Simulation summary

Within BEEF-vdW, Ni-site Re in L10 NiFe [P4/mmm, no. 123] (1 in 16) (remark: doubtful) is found to have a density of states within about 0.4 eV of the Fermi level of 0.824 states/eV per atom, a spin polarisation near the Fermi level of -38.24 %, a net spin moment of the cell of 48.96 μB and a largest spin moment on one atom of 2.624 μB. Within r²SCAN+D3(BJ), Ta-site Ti in tetragonal TaAu4 [I4/mmm, no. 139] (1 in 5) is found to have a density of states within about 0.4 eV of the Fermi level of 0.450 states/eV per atom. Within DFT-PBEsol, RuNi8 [I4/mmm] is found to have a bulk modulus of 235 GPa. Within SG4, the (110) surface of LaTeO4F [C2/m] (11.8 Å film) (remark: doubtful: it includes the strain energy of another functional's geometry) is found to have a surface energy of 0.4 J/m2.